| formula | space group | case | theory | remark | result |
|---|---|---|---|---|---|
| Co5Al3 | P3m1 | - | EAM (force field) | doubtful: it relaxed to a cell whose proportions differ from the given one's by over 8% | shear modulus (Hill average) 39.57 GPa; Young's modulus (Hill average) 105.6 GPa; elastic constant C11 158.6 GPa; elastic constant C12 89.93 GPa; elastic constant C13 69.08 GPa; elastic constant C33 179.1 GPa |
| LiCdInTe2Se | P1 | P1 order with 56% unlike pairs | PBEsol | - | shear modulus (Hill average) 12.12 GPa; Young's modulus (Hill average) 32.22 GPa; highest zone-centre vibration of the computed cell 396.7 cm⁻¹; energy relative to the Cm order 12.50 meV/atom; Poisson's ratio (Hill average) 0.329; longitudinal speed of sound in a polycrystal 3.038 km/s |